Calculated properties

clean (110) face of AlSb, reaction SiH4(g) → SiH3* + H* (dissociative adsorption; SiH3 goes to the Sb atom and H to the Al atom) at two bonded surface atoms (bare Al and bare Sb), 1.61 nm² simulation cell by transition-state theory on rev-vdW-DF2//r2SCAN+rVV10 (remark: r2SCAN+rVV10 missed its lab check on barriers) → decadic logarithm of the rate per available site in 1/s, from the gas phase over the barrier, at 1 Torr and 400 °C -2.7, decadic logarithm of the rate per available site in 1/s, from the gas phase over the barrier, at 1 Torr and 550 °C -1.6, decadic logarithm of the rate per available site in 1/s, from the gas phase over the barrier, at 1 Torr and 700 °C -0.9, common logarithm of the rate constant in s⁻¹ for the adsorbed reactant to cross the barrier at 400 °C 4.3, common logarithm of the rate constant in s⁻¹ for the adsorbed reactant to cross the barrier at 550 °C 5.7, common logarithm of the rate constant in s⁻¹ for the adsorbed reactant to cross the barrier at 700 °C 6.7
clean strained-Si (001) surface (2×1, −1.5% in-plane strain), neutral Te atom on Si's site, 2.29 nm² simulation cell by rev-vdW-DF2//r2SCAN+rVV10 (remark: r2SCAN+rVV10 missed its lab check; its electronic state is in doubt; may include the trapping of the dopant's carrier) → segregation energy from the ninth to the fourth atomic layer (between the dimer rows), negative if favourable -0.53 eV, sixth-layer segregation energy, referenced to the ninth layer, negative if favourable -0.21 eV
free-standing ZrO₂ slab (parent phase: polar orthorhombic Pca21, orientation: (001), cation layers: 6), polar axis c, 1×2 cell, with 2 × (OH⁻ added on the positive face and H⁺ added on the negative face), doped with 1 N for O and 1 F for O per 53 Å² cell, dopants in the outermost cation layer at the polarization's negative face by r2SCAN+rVV10 (remark: not checked against measurements; sensitive to the arrangement of H; the k-mesh can miss a band edge) → surface ionization energy at the positive end of the polarization 6.81 eV, ionisation potential at the negatively polarised face 6.64 eV, electron affinity (positive polarization face) 2.77 eV, electron affinity χ of the negatively poled surface 2.60 eV, calculated band-gap energy (counting any surface states) 4.04 eV
Co(acac)3 adsorbed on Si-terminated CoSi2(111) precovered with 4.0 Si per nm², 1.49 nm² cell, acac: acetylacetonate by rev-vdW-DF2 → net QTAIM charge on the adsorbate -0.84 e, work function shift upon adsorption -1.14 eV, harmonic ν_max of the adsorbate 3110 cm⁻¹
Sb substituting for Si at the coincidence interface of Si-terminated NiSi2(111) with Si-terminated 3C-SiC(111), one solute atom per 1.13 nm², matched at 9:13 surface cells, rotated by 13.9°, SiC strained by 2.9% and 2.9% by DFT (r2SCAN) (remark: not checked against measurements; an idealized interface, with no sites tried inside the SiC; the conductor would break within itself first) → E_seg^FS, substitutional solute from bulk NiSi₂ to the NiSi₂ fracture surface (negative = bound) -2.58 eV
TS2 of Si–Si bond oxidation by H₂O₂(aq), Si(SiH₃)₂(OH)–SiH₃ silicon model cluster, 4 further explicit waters, etchant at 1 mol/L, multistep oxidation; at this point: Si-O forms, Si-Si breaks, O-O breaks and H transfer by ωB97M-V/SMD//B3LYP-D4 → WBI(Si–Si_leaving) 0.72, net atomic charge of the silicon centre from intrinsic atomic orbitals 0.74 e, q_IAO(leaving Si) 0.25 e
monoclinic HfO2 [P21/c], N on O's site next to interstitial Cu, charge -1, spin 1/2, on the O site with 4 Hf at a mean 2.20 Å, about C1 symmetry, nucleus: Hf with 7 O at 2.09 to 2.24 Å and 1 Cu at 2.72 Å, 2.72 Å from the atom with the most spin by PBEsol on HSE06 geometries (remark: hardly checked against measurements for such a metal; this charge is never the stable one; the orbital term is left out, and may be large; the isotropic part lacks core polarization) → isotropic component of the ¹⁷⁷Hf hyperfine tensor -0.80 MHz, ¹⁷⁷Hf dipolar HFC A_dip (A∥ = A_iso + 2A_dip) 3.38 MHz
aluminum nitride, H-Mg pair (Hᵢ–Mg_Al), total magnetic moment 1 μB for q = -1 and 0 μB for q = -2 by r2SCAN + one-dimensional multiphonon theory with HSE06 coupling (remark: one charge is never the lowest (negative U); the pair isn't bound at some charges; from an extrapolated curve; other routes probably dominate; depends on where the coupling is taken; such values missed their lab check badly, and real capture can be far faster) → direct NMP hole capture cross section, 300 K, charge state -2 2.1e-19 cm²
niobium interstitial in amorphous Ta₃₉Al₁₄N₄₇, seeded in the largest open-volume sites and relaxed, site-averaged by DFT (r2SCAN) (remark: this method missed its lab check; a learned potential made the glass; single hops understate the barrier to diffusion) → energy barrier of the most facile single hop 1.69 eV, E_sol(TS) of the lowest-barrier hop, ref. bulk Nb 2.79 eV
SiBrCH₃* → CH₃* + SiBr* on the Si-terminated HfSi(210) surface (b < c < a) by rev-vdW-DF2 (remark: this method missed its lab check) → E_TS − E_IS, with the adsorbed reactant as initial state 1.37 eV
(2×1)-reconstructed Si(100) surface with each dimer atom capped by a single H, band of the wag of H bonded to Ru and Si (one mode per cell) at the reacting site after the step Si-H* + Ru(EtCp)(dmpd) → Si-Ru(EtCp)* + Hdmpd (dmpd = 2,4-dimethylpentadienyl), slab model with a cell area of 1.2 nm² by DFT (PBEsol) (remark: not checked against measurements; the product may have lower forms; rough, from few k-points) → IR intensity per cell summed over both in-plane directions 34 km/mol
zinc-blende BN, zinc replacing boron, charge 0, spin 1/2, about C3v symmetry, nucleus: N with 3 B at 1.50 to 1.53 Å and 1 Zn at 1.81 Å, 2.96 Å from the atom with the most spin, mean of 3 alike by r2SCAN on HSE06 geometries → quadrupolar coupling constant C_Q for nitrogen-14 -1.84 MHz, Voronoi spin population of the atom 0.045 electrons
silicon carbodiimide nitride [Aea2], Mo at an interstitial site (Moᵢ) by G0W0@r2SCAN + r2SCAN relaxation energies (remark: a lower state may be missing; less sure for a partly filled d or f shell; the host's gap may be too narrow; not converged with the cell's size; not checked against measurements) → ε(+/0) − E_v 2.68 eV, ε(0/−) − E_v 4.20 eV
(101) surface of α-cristobalite SiO₂ with 4.9 Q³ silanols per nm², reaction O-H* + SiMe2Cl2 → O-SiMe2Cl* + HCl (first ligand exchange), computational cell spanning 1.63 nm^2 by transition-state theory on r2SCAN+rVV10 (remark: this method missed its lab check on barriers) → lg(k/s⁻¹) for passage over the barrier from the adsorbed state at 300 °C 4.4, lg(k/s⁻¹) for passage over the barrier from the adsorbed state at 400 °C 5.6
layer of (100)-oriented o-Hf₀.₅Zr₀.₅O₂ with an amorphous SiO₂ underlayer, O atom (bonded to 1 Si at 1.62 Å and 1 Hf at 2.11 Å with an angle of 100°; 4.8 Å from the defect's centre; 0.8 Å into the amorphous SiO2 from the interface) at an O vacancy with 2 La in place of Hf and Zr beside it (charge -2; 0.8 Å into the orthorhombic Hf0.5Zr0.5O2 from the interface) in a stack by HSE06 ΔSCF (remark: atoms' shifts narrowly missed their lab check; one small model of the interface; the alloy is an ordered stand-in) → O 1s core-level shift relative to the same atom in the defect-free structure -0.03 eV
a bilayer of α-In2Se3-type In2Te3 (fourfold side down) sliding from AbBcA BaAcB to AbBcA CbBaC stacking, sites lettered from the bottom, anions in capitals by optB86b-vdW (remark: not checked against measurements; rough, as the gap is nearly or fully closed; a layer's own planes slip at some shifts, so it may keep its form only by symmetry) → change in the electrostatic potential rise from the vacuum below to the vacuum above -29.9 mV, switchable vertical polarization in 2D (half the absolute difference in areal dipole density between the two states) 0.132 pC/m